Simulation summary

PBEsol+DMFT gives HfNi2Si2 (I4/mmm) a largest lasting moment of a d shell in the paramagnet of 0.051 μB, a largest instantaneous moment of a d shell of 0.963 μB and a mass enhancement of the quasiparticles of 1.137.

PBEsol+DMFT gives NiCo3 (P-6m2, hexagonal) a largest lasting moment of a d shell in the paramagnet of 0.812 μB, a largest instantaneous moment of a d shell of 1.627 μB and a mass enhancement of the quasiparticles of 2.184.

PBEsol+DMFT predicts that B2 ScRu (Pm-3m) has a largest lasting moment of a d shell in the paramagnet of 0.100 μB, a largest instantaneous moment of a d shell of 1.424 μB and a mass enhancement of the quasiparticles of 1.112.

PBEsol+DMFT predicts that Cu2NiFe (I-4m2, tetragonal) has a largest lasting moment of a d shell in the paramagnet of 2.475 μB and a largest instantaneous moment of a d shell of 2.678 μB.

PBEsol+DMFT predicts that Cu4Ti3 (I4/mmm, tetragonal) (-1% biaxial strain in the (001) plane) has a largest lasting moment of a d shell in the paramagnet of 0.381 μB, a largest instantaneous moment of a d shell of 1.700 μB and a mass enhancement of the quasiparticles of 1.325.

PBEsol+DMFT predicts that Mn3BeSe4 (R3m, rhombohedral) (on the lattice of BeZn3Se4) has a largest lasting moment of a d shell in the paramagnet of 4.749 μB and a largest instantaneous moment of a d shell of 4.775 μB.

PBEsol+DMFT predicts that Al4Ir6VTa (I4/mmm, tetragonal) has a largest lasting moment of a d shell in the paramagnet of 0.605 μB, a largest instantaneous moment of a d shell of 1.972 μB and a mass enhancement of the quasiparticles of 1.300.

PBEsol+DMFT predicts that V2TaCN2 (Cm, monoclinic) has a largest lasting moment of a d shell in the paramagnet of 0.225 μB, a largest instantaneous moment of a d shell of 1.705 μB and a mass enhancement of the quasiparticles of 1.235.